Simulation summary

an O vacancy with added H near the interface of amorphous HfO2 on amorphous InGaZn4O7, 1.8 Å into the amorphous InGaZn4O7 from interface 1 by r2SCAN (remark: one site in one model; a lower structure may be missing; the passivant doesn't stay bonded at the defect; binding against interstitial H probably comes from the glass's unlike sites, not an attraction; not checked against measurements) -> E_bind (> 0 if bound) relative to interstitial H 5.8 Å into amorphous InGaZn4O7, EF at mid-gap (a-InGaZn4O7) 0.32 eV